TaNb2C2HS(0001) surface [P-3m1] by r²SCAN -> E_surf 0.04 J/m^2
BeSi4Te(01-11) surface [P3m1] by r2SCAN+rVV10 (remark: may be polar) -> E_surf 1.24 J/m^2
Ti2AlN [P63/mmc], (20-21) surface by r²SCAN -> E_surf 2.00 J/m^2
BeGaSiN3 [Cc], (100) surface by r²SCAN (remark: may be polar) -> E_surf 2.41 J/m^2